DFT results

| Formula | Symmetry | System | Functional | Remark | a$_{iso}$(¹⁴N) [MHz] | Dipolar hyperfine coupling T of ¹⁴N (A∥ = A$_{iso}$ + 2T) [MHz] | ¹⁴N NQCC [MHz] | Asymmetry of the EFG tensor | Integrated spin magnetization in the atom's Voronoi volume [electrons] | N$_{s}$↑ − N$_{s}$↓ in the atom's PAW sphere [electrons] |
|---|---|---|---|---|---|---|---|---|---|---|
| wurtzite AlN | - | H in an interstitial position adjacent to Al-site Li, charge +1, spin 1, about Cs symmetry, nucleus: N with 4 Al at 1.88 to 1.90 Å, 2.92 Å from the atom with the most spin, mean of 2 alike | HSE06 hybrid DFT | the ground state is unsure | 1.13 | 1.11 | 0.14 | 0.43 | 0.037 | 0.001 |
| BN | F-43m | C on N's site next to O on N's site, charge +1, spin 1/2, about C1 symmetry, nucleus: N with 4 B at 1.54 to 1.59 Å, 2.6 Å from the atom with the most spin | HSE06 hybrid DFT | - | 5.07 | 3.54 | 0.49 | 0.55 | 0.053 | 0.002 |